Computed values

Li₅N₂H₂Br (space group I4/mmm, No. 139) by r2SCAN => formation energy -0.8 eV per atom
KBr3 (space group Pnma) by r2SCAN => formation energy -1.0 eV per atom
ordered TiSe₀.₅S₀.₅ (space group P6̄m2, No. 187) by r2SCAN => formation energy -1.5 eV per atom
Tc2SeS3 (space group P-1) by r2SCAN => formation energy -0.7 eV per atom
HfZrN (space group P3m1, No. 156) by PBE => formation energy -1.2 eV per atom
ThRuBi (space group F4̄3m, No. 216) by PBEsol => formation energy -0.4 eV per atom
MgHg2ZnS4 (space group Pmn21) by r2SCAN => formation energy -0.8 eV per atom
Mg7HgTa4O18 (space group P3) by r2SCAN+rVV10 => formation energy -2.9 eV per atom
Lu₂IrAu (space group P4/mmm, No. 123) by r2SCAN+rVV10 => formation energy -1.0 eV per atom
Ta₃Fe₂OsSb₃ (space group I4̄m2, No. 119) by r2SCAN => formation energy -0.2 eV per atom
NaPH2Se4 (space group Fdd2) by r2SCAN+rVV10 => formation energy -0.3 eV per atom
La₃AlCl₃ (space group Pm3̄m, No. 221) by r2SCAN+rVV10 => formation energy -1.8 eV per atom
TiV₂B₄C (space group R3̄m, No. 166) by r2SCAN => formation energy -0.8 eV per atom
CaAl₄O₇ (CA2) (space group R3̄, No. 148) by r2SCAN+rVV10 => formation energy -3.1 eV per atom [observed: CaAl4O7 (C2/c): formation enthalpy = -950.7 kcal/mol (298 K)]
Pt₂In₃ (space group P3̄m1, No. 164) by r2SCAN => formation energy -0.6 eV per atom
PtCuAl₄ (space group P4/mmm, No. 123) by r2SCAN => formation energy -0.6 eV per atom
L10 ZrHg by LDA => formation energy -0.3 eV per atom
HfNb3GaC3 (space group P3m1) by r2SCAN => formation energy -0.7 eV per atom
CaEr₂Hg₆ (space group P6/mmm, No. 191) by PBEsol => formation energy -0.5 eV per atom
NaAu(IO₃)₄ (space group P1, No. 1) by r2SCAN => formation energy -0.4 eV per atom
ZrSiS (zirconium silicon sulfide) (space group P4/nmm, No. 129) by r2SCAN => formation energy -1.4 eV per atom
Sc₄SnCN₂ (space group P3m1, No. 156) by r2SCAN => formation energy -1.4 eV per atom
CuBO₂ delafossite by HSE06 => formation energy -1.0 eV per atom
HgBrF (space group Pmmn, No. 59) by r2SCAN+D4 => formation energy -1.1 eV per atom